Computed values

a MoS₂ multilayer (N = 4) with the atomic-plane sequence AbA CaC AbA BcB (site letters run upward through the stack, cations lowercase and anions uppercase) was studied in HSE06 on r2SCAN+rVV10 geometries (remark: not checked against measurements), where its computed bandgap energy equals 1.52 eV. the tetragonal (P42/nmc) phase of HfO₂ doped with Ba on 6.25% of cation sites, with 3.12% of the O sites vacant for charge compensation (on a (001) polar-phase template at +2% epitaxial strain, in its own energetically favored orientation, one Hf₃₀Ba₂O₆₂ quasirandom configuration) was studied in DFT-LDA (remark: not checked against measurements; the tetragonal cell is distorted, and is tetragonal only on average), where its computed bandgap energy (counting any defect levels) equals 4.12 eV. Zn-Hf co-doped wurtzite Al₀.₇₅Sc₀.₂₅N with 4.17% Zn and 4.17% Hf on the cation sites (cell and ions relaxed to zero stress, single Al₃₂Sc₁₂Hf₂Zn₂N₄₈ SQS cell) was studied in DFT (r2SCAN) (remark: the same calculation in HSE06 missed its lab check), where its computed bandgap energy (counting any defect levels) equals 3.27 eV. Within HSE06 on r2SCAN+rVV10 geometries, wurtzite Al₀.₇₅Sc₀.₂₅N doped with 16.7% Ga on the cation sites (ε = -1% (biaxial), (0001) film, Al₂₈Sc₁₂Ga₈N₄₈ SQS supercell, collective wurtzite-to-wurtzite inversion via the layered-hexagonal geometry) is found to have a computed bandgap energy (at the transition state) of 3.06 eV.